DFT results

PBEsol predicts that the (110) surface of tetragonal TiCo2Al3 (P4/mmm) (4.0 Å thick) (remark: doubtful) has a surface energy γ of 2.21 J m-2. rev-vdW-DF2 gives a neutral Ti-on-W antisite (site 1 of 2) in TiWN2 (P3m1) (32-atom cell) a density of states N(E) averaged over approximately E_F ± 0.4 eV of 0.549 states/eV per atom. GAM gives the (010) surface of SnGe4Si (Cm) (8.2 Å film, hydrogen-capped) (remark: doubtful: it includes the strain energy of another functional's geometry) a surface formation energy with respect to the bulk and H2 molecules of 0.245 J m-2. LDA predicts that the (100) surface of HgZnS2 (Pmn21) (9.8 Å film) (remark: doubtful: it includes the strain energy of another functional's geometry) has a surface energy γ of 0.52 J m-2. rMS-RPBEl predicts that the (001) surface of tetragonal Hf2CoN2 (I4/mmm) (17.4 Å thick) (remark: doubtful: the cells may be in different spin or electronic states, so their differences needn't come from the stated change) has an electron work function of 2.36 eV. PBEsol gives a neutral vacant Ni site (site 2 of 2) in hexagonal HfTaNi6 (P-6m2) (24-site supercell) a density of states N(E) averaged over approximately E_F ± 0.4 eV of 0.503 states/eV per atom. GAM predicts that monoclinic HgIn2PbCl4 (C2/m) has a directionally averaged hole effective mass (harmonic mean) of 0.807 m0. r²SCAN predicts that triclinic Cd2Pb4Sn6Te10SeS (P1) (remark: doubtful: it includes the strain energy of another functional's geometry) has a ΔE_f of -0.36 eV atom⁻¹.